First-principles data

Compound; Space group; Case; Functional; Remark; Result
K3NaOsO6; No. 167; -; r2SCAN meta-GGA; -; "EFG tensor eigenvalue V_zz for Os -2.56 ×10²¹ V/m²; EFG asymmetry parameter η at the Os site 0.00; magnitude of the Os quadrupole coupling constant 53.2 MHz; highest-frequency Os NQR line 26.6 MHz"
Zn2Cr3O8; No. 2; -; r2SCAN with spin–orbit coupling; -; "MAE per unit volume 0.26 MJ/m³; magnetocrystalline energy 0.075 meV per magnetic atom; μ₀H_a 1.3 T; hardness parameter κ 1.13; theoretical maximum energy product 52 kJ/m³"
Bi2Co2O7; No. 227; -; r2SCAN+U; -; electron spin polarisation at ε_F 95 %
wurtzite InN; P63mc; interstitial In, in equilibrium with the phases into which the crystal would decompose; r2SCAN with HSE06 band edges; further charges may be stable; defect formation energy at mid-gap 1.71 eV
BaAu2Ga; No. 62; -; r2SCAN meta-GGA; -; "EFG tensor eigenvalue V_zz for Au -31.5 ×10²¹ V/m²; EFG asymmetry parameter η at the Au site 0.70"
Mg3BN3; No. 123; O substituting for N, 1c site at fractional coordinates (0.5, 0.5, 0), growth optimized for forming this defect; r2SCAN with HSE06 band edges; -; formation energy at the VBM for charge state 0 -0.02 eV
La2Cr2C2N; No. 12; -; r2SCAN meta-GGA; -; paramagnetic Curie temperature θ_p 59 K
BaBAsO5; No. 152; temp. 300 K; r2SCAN meta-GGA; -; "lattice thermal conductivity κ_L 1.9 W/m-K; isotopically pure κ_ph 2.0 W/m-K; lattice contribution to the thermal conductivity with 100 nm grains 1.7 W/m-K; phonon thermal diffusivity D_ph 0.96 mm²/s; heat-capacity-weighted phonon–phonon linewidth in per cent of frequency 2.7"
Pd4Ag7Au; No. 2; -; r2SCAN meta-GGA; -; "EFG tensor eigenvalue V_zz for Au -7.98 ×10²¹ V/m²; EFG asymmetry parameter η at the Au site 0.06; magnitude of the Au quadrupole coupling constant 105 MHz; highest-frequency Au NQR line 52.8 MHz"
B4 ZnO; -; Hf substituting for Zn; r2SCAN with HSE06 band edges; further charges may be stable; (+/0) charge transition level above the VBM 2.49 eV
Nb2Co2Pt; No. 127; -; r2SCAN with spin–orbit coupling; -; "m_orb(Co) for M ∥ c 0.021 μ_B; orbital contribution to the Co magnetic moment with spins oriented along the a axis 0.028 μ_B"
full-Heusler Rh2MnGe; -; neutral Ge vacancy, germanium-rich environment; r2SCAN meta-GGA; ends as Mn on Ge's site beside a vacancy of Mn; ΔE_f 0.97 eV
ordered Ge0.25Si0.75; No. 115; N substituting for Ge; HSE06 hybrid DFT; -; "ZPL position for electron capture by a center of charge +1 0.63 eV; d_FC (electron capture, initial charge state +1) 0.44 eV; average phonon energy ⟨ħω⟩ for electron trapping at a defect of charge +1 13 meV; lower limit of the Huang-Rhys parameter for electron capture at q = +1 34.6; classical energy barrier to non-radiative electron capture by the defect in charge state +1 0.02 eV"
Mg2AuGa3; No. 25; -; r2SCAN meta-GGA; -; "EFG tensor eigenvalue V_zz for Au 27.6 ×10²¹ V/m²; EFG asymmetry parameter η at the Au site 0.16; magnitude of the Au quadrupole coupling constant 364 MHz; highest-frequency Au NQR line 183 MHz"
Rb2As3; No. 69; -; HSE06 with spin–orbit coupling; -; "relaxation-time-normalized electrical conductivity of the undoped crystal parallel to the a axis at 600 K 0.00067 ×10¹⁸ per Ω m s; relaxation-time-normalized electrical conductivity of the undoped crystal parallel to the a axis at 900 K 0.026 ×10¹⁸ per Ω m s; b-axis electrical conductivity per relaxation time σ/τ of the undoped material at 600 K 0.0011 ×10¹⁸ per Ω m s; b-axis electrical conductivity per relaxation time σ/τ of the undoped material at 900 K 0.039 ×10¹⁸ per Ω m s; intrinsic c-axis conductivity per unit relaxation time (σ_c/τ) at T = 600 K 0.00044 ×10¹⁸ per Ω m s; intrinsic c-axis conductivity per unit relaxation time (σ_c/τ) at T = 900 K 0.015 ×10¹⁸ per Ω m s"
chalcopyrite CdSiSb2; -; native Si interstitial; HSE06 hybrid DFT; further charges may be stable; "(2+/0) charge transition level above the VBM 0.28 eV; (2+/0) charge transition level below the CBM 0.66 eV; (0/2-) charge transition level above the VBM 0.85 eV; (0/2-) charge transition level below the CBM 0.09 eV"